Calculated properties

Calculations on B migration by the interstitial mechanism in zinc-blende GaAs [F-43m] (path: the lowest for long-range travel, charge -1) with r2SCAN (remark: a rival form or path lies close; this method missed its lab check) yield a migration barrier at a hydrostatic volumetric strain of -1.5% of 0.936 eV, a migration barrier at a hydrostatic volumetric strain of +1.5% of 0.911 eV, a diffusion barrier with -2% equibiaxial strain applied in the (001) plane (most favourable orientation) of 1.193 eV, a diffusion barrier with +2% equibiaxial strain applied in the (001) plane (most favourable orientation) of 1.023 eV, a diffusion barrier for the most favourable orientation under uniaxial [110] loading, strain -1% of 1.008 eV and a diffusion barrier for the most favourable orientation under uniaxial [110] loading, strain +1% of 0.942 eV. With r2SCAN+rVV10//rev-vdW-DF2, we obtain for SiHF2* → SiF2* + H* on W(110) (remark: not checked against measurements) an energy of reaction with all species adsorbed separately of -0.16 eV. Calculations on the (H_i + H_i) complex in sinoite (Si2N2O) (energetically preferred configuration in each charge state) with r2SCAN (remark: the pair may not be bound; not checked against measurements) yield a minimum eigenvalue of the elastic dipole tensor P(q = +2), electron chemical potential at the VBM (positive for a defect that expands the host) of -5.9 eV, a middle eigenvalue of the elastic dipole tensor, charge state +2, E_F at the valence band maximum (positive for lattice expansion) of -5.8 eV and a largest principal elastic dipole component, q = +2, Fermi level referenced to and set at the VBM (positive sign for lattice dilation) of -4.2 eV. Calculations on I_Si in CsCl-type RuSi(110) (Ru/Si termination, site depth 4.2 Å) with BEEF-vdW on rescaled rev-vdW-DF2 geometries (remark: the same calculation in rev-vdW-DF2 missed its lab check on pure metals) yield an E_sub (I from HI(g) − ½H2(g), Si to Si(s)) of 5.29 eV. With r2SCAN+rVV10, we obtain for wurtzite Al0.67Sc0.33N with In on 4.17% of the cation sites (stress-free, one quasi-random Al30Sc16In2N48 cell) (remark: not checked against measurements) a lattice constant a of 3.278 angstrom and a lattice constant c of 5.030 angstrom. With binary-encounter-Bethe (BEB) theory on Hartree-Fock orbitals with an ωB97M-V threshold, we obtain for gaseous MnO(OH) (name: hydroxooxomanganese) (remark: not checked against measurements; its ionization threshold is unsure; Hartree-Fock's electronic state may differ from DFT's; spin-contaminated) a total ionisation cross section σ_ion for 10 eV electrons of 0.000389 Å², a total ionisation cross section σ_ion for 12 eV electrons of 0.0758 Å², a total ionisation cross section σ_ion for 15 eV electrons of 0.545 Å², a total ionisation cross section σ_ion for 20 eV electrons of 1.68 Å², a total ionisation cross section σ_ion for 30 eV electrons of 3.51 Å² and a total ionisation cross section σ_ion for 50 eV electrons of 5.31 Å². Calculations on an O atom (neighbours Ga at 1.88 Å (which has 4 O), Zn at 1.98 Å (4 O), In at 2.24 Å (7 O); 2.75 Å from the defect) at an O vacancy (charge +1; the missing O was bonded to 1 In, 2 Ga and 1 Zn; nearest metals Ga at 1.8 Å, Ga at 1.9 Å, In at 2.7 Å, Zn at 2.9 Å and Zn at 3.7 Å) in low-density amorphous InGaZnO4 (5.24 g/cm³) with HSE06 on r2SCAN geometries (remark: not checked against measurements; a learned potential made the glass; this form is never the stable one in HSE06) yield a ¹⁷O isotropic hfcc of -27.4 MHz, a smallest-magnitude principal component of the oxygen-17 hyperfine interaction of -15.9 MHz, a ¹⁷O hyperfine coupling A_yy (intermediate-magnitude principal value) of -16.3 MHz and a ¹⁷O hyperfine tensor eigenvalue of greatest magnitude of -49.9 MHz. With HSE06, we obtain for the point defect Be_In in bixbyite In2O3 [Ia-3, No. 206] (6-fold O-coordinated In site, mean distance 2.19 Å, total magnetic moment 2 μB for q = +1 and 1 μB for q = 0) (remark: the same atoms are lower as another defect; the host also self-traps holes; such energies were too low in their lab check) a vertical optical transition energy for hole ionization at q = +1 of 1.98 eV. With HSE06 on r2SCAN+rVV10 geometries, we obtain for rocksalt-structured Al0.75Sc0.25N with 2.08% of its cation sites taken by Ca and 2.08% by Hf (fully relaxed, single Al34Sc12HfCaN48 SQS) (remark: not checked against measurements) a valence-band maximum relative to that of the wurtzite phase, aligned at the anions of 1.09 eV and an E_CBM − E_CBM(wurtzite), aligned at the anions of -0.98 eV. With harmonic transition-state theory on RPBE//rev-vdW-DF2, we obtain for the dissociation step *CCHCO → *CHC + *CO on the (10-15) facet of Ru a log10 of the forward rate constant in s⁻¹ at 200 °C of 13.0, a log10 of the forward rate constant in s⁻¹ at 300 °C of 13.1, a log10 of the forward rate constant in s⁻¹ at 400 °C of 13.1 and a log10 of the reverse rate constant in s⁻¹ at 300 °C, per site at unit coverages of 2.9. Calculations on a Si atom (bonded to 3 Si at 2.34 to 2.54 Å; 2.4 Å from the defect's centre; 1.1 Å into the Si from the interface) at an N vacancy (charge 0; spin moment 1 μB; 1.0 Å into the amorphous Si4O5N2 from the interface) in a stack of Si4O5N2 on (001) silicon with HSE06 (remark: one small model of the interface; atoms move off their sites) yield a q_Si (IAO, ground state) of -0.10 e. With r2SCAN + Boltzmann transport with a constant mean free path, we obtain for L12 LuAl3 (structure optimized with r2SCAN) (remark: this method missed its lab check) an ordinary R_H at 295 K (low-field limit, negative if electron-like) of -0.884 ×10⁻¹⁰ m³/C. Calculations on an O atom (bonded to 1 Ga and 3 Zn; 3.55 Å from the defect) at an O vacancy holding one H (charge +1; as H on metal; the missing O was bonded to 3 Ga; nearest metals Ga at 1.8 Å, Ga at 2.0 Å, Ga at 2.2 Å, Ga at 3.1 Å and Zn at 3.1 Å) in a-InGaZnO (In:Ga:Zn = 1:4:1) with LAK on r2SCAN geometries (remark: such values missed their lab check; a learned potential made the glass) yield a ¹⁷O QCC (C_Q) of 2.57 MHz. With LC-ωPBE-D3(BJ)/SMD//B3LYP-D4, we obtain for the aqueous cleavage of the Si-O bond of Si(OH)3-OGe(OH)3 (a cluster model of SiGe's oxide) by H3PO4 (3 further explicit waters, etchant at 1 mol/L, associative path) (remark: this method missed its lab check; the change with temperature is unreliable) a log10 of the per-bond transition state theory rate in s⁻¹ at 80 °C in 1 M etchant of 1.4 and a log10 of the per-bond transition state theory rate in s⁻¹ at 160 °C in 1 M etchant of 1.1. Calculations on an isolated neutral B–Ca atom pair (ΔE = E_pair − ΣE_atom, lowest electronic state identified) with scalar-relativistic MP2 (remark: not checked against measurements) yield a pair potential V(r) at r = 0.8 Å of 69.60 eV, a pair potential V(r) at r = 0.9 Å of 42.82 eV, a pair potential V(r) at r = 1 Å of 26.97 eV, a pair potential V(r) at r = 1.1 Å of 17.66 eV, a pair potential V(r) at r = 1.2 Å of 12.13 eV and a pair potential V(r) at r = 1.3 Å of 8.706 eV. With LAK on r2SCAN geometries, we obtain for Si3Ge (space group P-4m2) in which As replaces 2.08% of the Si atoms (7.5×10²⁰ cm⁻³) (ordered alloy, periodic array of neutral dopants, site beside 2 Si and 2 Ge, at the undoped r2SCAN lattice, site symmetry mm2, no spin-orbit coupling) (remark: not checked against measurements; another form is close in energy, and other methods may prefer it; the sampled k-points may miss some valleys) a Fermi level relative to the conduction band minimum of the undoped host at the same electron concentration with a jellium background of 0.359 eV. With ωB97M-V/SMD//B3LYP-D4 with no outer waters, we obtain for aqueous C6H4O7⁴⁻ (singlet; ligand, in any protonation state: citrate) an IAO charge on the most negative donor atom of -1.05 e. With transition-state theory on optB88-vdW//r2SCAN+rVV10 (no better than guessing on published processes), we obtain for the initial uptake of MoF6 after the inhibitor aniline (100 Pa; a layer with a one-molecule gap in each cell wherever it stays) on pristine W(110) compared with an amorphous Si3N4 surface carrying 4.3 NH2 and 4.3 NH groups per nm² (p_precursor = 10 Pa) (remark: r2SCAN+rVV10 missed its lab check on sticking probabilities; first steps on ideal surfaces, not a film's selectivity; one patch of a glass that a learned potential made; the limits are for a further step that takes 1 s or no time; the slab has a lower form; this approach missed its lab check on selectivity; uptake on W(110) is rough) a lower bound on log10(r_uptake on W(110) / r_uptake on Si3N4) at 550 °C of 1.4 and an upper bound on log10 of the uptake-rate ratio, W(110) to Si3N4, at 550 °C of 2.4. Calculations on (cyclopentadienyl)tris(dimethylamido)hafnium adsorbed on a full inhibitor layer of benzotriazole (bound by benzotriazole + NH2* → C6H4N3* + NH3; 3.4 per nm²) on amorphous Si3N4 with 4.3 NH2 and 4.3 NH per nm² (1.16 nm² cell) with r2SCAN+rVV10 (remark: not checked against measurements; one patch of a glass that a learned potential made; the slab has a lower form) yield a molecular ΔE_ads (negative for binding) of -0.75 eV. Calculations on surface-bound SiH3SiHSiH3 on (210)-oriented TiSi (silicon termination, axial lengths b < c < a) with rev-vdW-DF2 (remark: this method missed its lab check) yield a ΔE_f [SiH4(g)/H2(g) reference] of -2.16 eV. Calculations on CH2N* → HCN* + H* on the Ni/Si-terminated NiSi(010) surface (lattice parameters b < a < c) with optB88-vdW//rev-vdW-DF2 (remark: the same calculation in rev-vdW-DF2 missed its lab check) yield a reaction barrier measured from the adsorbed reactant of 1.07 eV. Calculations on an ordered monolayer of the carboxylic acid C13H26O2 (R-COOH → RCOO* + H*, R = dodecyl, H* on a surface anion) on bare (001) surface of the monoclinic polymorph of WO3 with optB88-vdW on rev-vdW-DF2 geometries (remark: not checked against measurements; a small difference, which magnifies errors; at one density or more, protons moved, so the layer isn't quite the equation's product) yield a grafting energy per additional molecule between grafting densities of 1.84 and 3.69 nm⁻² (negative = favourable) of -2.9 eV. With LAK + Landauer transport, we obtain for silicon at the Σ13 (320) symmetric tilt boundary about the [001] axis in fcc copper (solute in place of Cu, solute density per area 1.45 nm⁻²) (remark: the same calculation in r2SCAN missed its lab check on pure metals' clean boundaries; may not be converged) an additional specific resistance due to the solute of 0.079 fΩ m², a RA product of 0.199 fΩ m², a mean electron reflectance of 18.8 % and a Landauer conductance per unit cross-sectional area of 0.9447 ×10¹⁵ S/m². With scalar-relativistic r2SCAN, we obtain for an isolated pair of neutral He and Pd atoms (lowest electronic state found, positive if the Pd end is positive) a dipole moment function μ(R) at R = 0.07 Å of 0.72 D, a dipole moment function μ(R) at R = 0.1 Å of 0.86 D, a dipole moment function μ(R) at R = 0.125 Å of 0.94 D, a dipole moment function μ(R) at R = 0.15 Å of 0.97 D, a dipole moment function μ(R) at R = 0.2 Å of 0.98 D and a dipole moment function μ(R) at R = 0.25 Å of 1.07 D.